Calculated properties

We ran r2SCAN ΔSCF on r2SCAN+rVV10 geometries on a Ta atom (in F4Ta; bonded to 4 F, and to Si of the surface) of reacted TaF5 (split into F4Ta (on Si) and F (on Si)) on bare NiSi (010) substrate (Pnma axes, b < a, c) (θ = 0.89 nm⁻²) (remark: not checked against measurements; the thin slab distorts; the surface is metastable, as it has a lower form; other products may be lower; less sure for a transition metal in a compound) and found that its core-level Ta 4f7/2 binding-energy shift (relative to Ta bonded to 5 F in gaseous TaF5, after adding the adsorbate-free surface's work function) is -5.85 eV, its initial-state part of the Ta 4f7/2 shift (relative to Ta bonded to 5 F in gaseous TaF5, after adding the adsorbate-free surface's work function) is -1.21 eV and its final-state (screening) part of the Ta 4f7/2 shift (relative to Ta bonded to 5 F in gaseous TaF5, after adding the adsorbate-free surface's work function) is -4.64 eV.
When a surface Ta atom (bonded to 3 N, and to 2 C and Mo of the adsorbate; level with the adsorbate-free surface's top heavy atom) beside reacted Mo(CO)6 (split into C5MoO5 (on Ta) and CO (on Ta)) on bare θ-TaN(0001), ending in Ta (θ = 1.12 nm⁻²) is calculated with PBEsol ΔSCF on r2SCAN+rVV10 geometries (remark: its lab check passed, but had no case like this; the surface is metastable, as it has a lower form; other products may be lower), the core-level Ta 4f7/2 binding-energy shift (relative to the substrate's own line) is -0.31 eV.